| Formula | Symmetry | System | Functional | Remark | Transition level (2+/4+) above Ev [eV] | Transition level (2+/4+) below Ec [eV] | Transition level (0/2+) above Ev [eV] | Transition level (0/2+) below Ec [eV] | Acceptor level (-/0) above Ev [eV] | Acceptor level (-/0) below Ec [eV] |
|---|---|---|---|---|---|---|---|---|---|---|
| Sr5Ge2N6 | C2/c | interstitial Ge | r2SCAN with HSE06 band edges | further charges may be stable | 0.85 | 1.66 | 1.72 | 0.79 | 1.94 | 0.57 |